Simulation summary

Crystal & Symmetry & Method & Remark & Result & lab value \\
\hline
FeO9Sb2Sr3 & C2/m, no. 12 & DFT-HSE06 & - & calculated smallest valence-to-conduction band separation at the same k-point 0.39 eV & - \\
beta-zirconium(IV) molybdate & - & GW (G0W0 from r²SCAN) & - & calculated smallest valence-to-conduction band separation at the same k-point 4.88 eV; QP renormalization factor Z_VBM 0.75; Z factor at the conduction band edge 0.78; calculated E_g (with SOC) 4.76 eV; calculated direct gap E_g,dir with spin-orbit coupling included 4.88 eV & - \\
Eu2MgMoO6 & C2/m & DFT-HSE06 & - & calculated smallest valence-to-conduction band separation at the same k-point 0.10 eV & - \\
Cs3RbAu4 & Pmmm & DFT-r2SCAN & - & calculated smallest valence-to-conduction band separation at the same k-point 1.13 eV; calculated E_g (with SOC) 0.95 eV & - \\
Na2NbO4Rb & I-42m, no. 121 & DFT-HSE06 & - & calculated smallest valence-to-conduction band separation at the same k-point 5.86 eV; calculated E_g (with SOC) 5.74 eV & - \\
Ba3Sn2 & P43212, no. 96 & DFT-HSE06 & - & calculated smallest valence-to-conduction band separation at the same k-point 0.92 eV; calculated E_g (with SOC) 0.71 eV; calculated direct gap E_g,dir with spin-orbit coupling included 0.86 eV & - \\
C16H17ClO4 & P-1, no. 2 & DFT-HSE06 & - & calculated smallest valence-to-conduction band separation at the same k-point 4.50 eV; calculated E_g (with SOC) 4.50 eV & - \\
AlSe3Y & Ama2, no. 40 & DFT-HSE06 & - & calculated smallest valence-to-conduction band separation at the same k-point 2.72 eV; calculated E_g (with SOC) 2.61 eV; calculated direct gap E_g,dir with spin-orbit coupling included 2.61 eV & - \\
AuInSe3Sn & Cmcm, no. 63 & DFT-HSE06 & - & calculated smallest valence-to-conduction band separation at the same k-point 0.79 eV; calculated E_g (with SOC) 0.61 eV; calculated direct gap E_g,dir with spin-orbit coupling included 0.75 eV & - \\
tetragonal SBT & - & GW (G0W0 from r²SCAN) & - & calculated smallest valence-to-conduction band separation at the same k-point 4.27 eV; QP renormalization factor Z_VBM 0.75; Z factor at the conduction band edge 0.83; calculated E_g (with SOC) 3.27 eV; calculated direct gap E_g,dir with spin-orbit coupling included 3.75 eV & SrBi2Ta2O9 (Cmc21): band gap 3.94 eV (photoconductivity) \\
C2H3K2O5P & P21/c, no. 14 & DFT-HSE06 & - & calculated smallest valence-to-conduction band separation at the same k-point 7.02 eV; calculated E_g (with SOC) 7.01 eV & - \\
C3H5N3O4S & P-1, no. 2 & DFT-HSE06 & - & calculated smallest valence-to-conduction band separation at the same k-point 6.10 eV; calculated E_g (with SOC) 6.06 eV & - \\
KAg2NbSe4 & Ama2 & DFT-HSE06 & - & calculated smallest valence-to-conduction band separation at the same k-point 2.16 eV; calculated E_g (with SOC) 2.13 eV & - \\
CuPbPuS3 & P21/m, no. 11 & DFT-HSE06 & - & calculated smallest valence-to-conduction band separation at the same k-point 1.89 eV & - \\
N6Na3PaPu2 & C2/m, no. 12 & DFT-r2SCAN & - & calculated smallest valence-to-conduction band separation at the same k-point 0.17 eV; calculated E_g (with SOC) 0.00 eV & - \\
CaGeO5Zr & P-1, no. 2 & GW (G0W0 from r²SCAN) & - & calculated smallest valence-to-conduction band separation at the same k-point 6.50 eV; QP renormalization factor Z_VBM 0.77; Z factor at the conduction band edge 0.83; calculated E_g (with SOC) 6.44 eV; calculated direct gap E_g,dir with spin-orbit coupling included 6.49 eV & - \\
Ag2BaO7Pa2 & Immm, no. 71 & DFT-HSE06 & - & calculated smallest valence-to-conduction band separation at the same k-point 2.88 eV; calculated E_g (with SOC) 2.70 eV; calculated direct gap E_g,dir with spin-orbit coupling included 2.70 eV & - \\
SrLaAgTe3 & C2/m & r²SCAN+rVV10 & - & calculated smallest valence-to-conduction band separation at the same k-point 0.97 eV; calculated E_g (with SOC) 0.81 eV & - \\
Br6HoK3 & P21/c, no. 14 & DFT-HSE06 & 4f levels left out & calculated smallest valence-to-conduction band separation at the same k-point 5.90 eV & - \\
N8Pm5Sm3 & R-3m, no. 166 & DFT-HSE06 & 4f levels left out & calculated smallest valence-to-conduction band separation at the same k-point 0.63 eV & - \\
KO4PaV & Imma, no. 74 & DFT-HSE06 & - & calculated smallest valence-to-conduction band separation at the same k-point 2.67 eV; calculated E_g (with SOC) 2.57 eV & - \\
Cl6GaKPa & P-31c, no. 163 & DFT-HSE06 & - & calculated smallest valence-to-conduction band separation at the same k-point 3.47 eV & - \\
LaO12Ti4Y3 & Pm, no. 6 & DFT-HSE06 & - & calculated smallest valence-to-conduction band separation at the same k-point 2.10 eV & - \\
Nb4Ni5Sn5 & I-4, no. 82 & DFT-HSE06 & - & calculated smallest valence-to-conduction band separation at the same k-point 0.92 eV; calculated E_g (with SOC) 0.68 eV; calculated direct gap E_g,dir with spin-orbit coupling included 0.84 eV & - \\
PmSm4N5 & I4 & DFT-HSE06 & 4f levels left out & calculated smallest valence-to-conduction band separation at the same k-point 0.86 eV & - \\
Nb2O9Sr4 & P63/m, no. 176 & DFT-HSE06 & - & calculated smallest valence-to-conduction band separation at the same k-point 5.52 eV; calculated E_g (with SOC) 5.42 eV & - \\
CsK2MoS4 & Fmm2, no. 42 & DFT-HSE06 & - & calculated smallest valence-to-conduction band separation at the same k-point 1.10 eV & - \\
AgPS2 & R-3, no. 148 & DFT-r2SCAN & - & calculated smallest valence-to-conduction band separation at the same k-point 2.14 eV & - \\
LiO3Pu & Pnma, no. 62 & DFT-HSE06 & - & calculated smallest valence-to-conduction band separation at the same k-point 2.00 eV & - \\
C5H5CuN3O5 & Pnma, no. 62 & DFT-HSE06 & - & calculated smallest valence-to-conduction band separation at the same k-point 3.79 eV & - \\
Cu2Gd2O2SSe & P4mm, no. 99 & DFT-HSE06 & - & calculated smallest valence-to-conduction band separation at the same k-point 2.53 eV & - \\
PbNi6Mn2Te3O18 & P63/m & r²SCAN+U & - & calculated smallest valence-to-conduction band separation at the same k-point 2.67 eV; calculated E_g (with SOC) 2.66 eV & - \\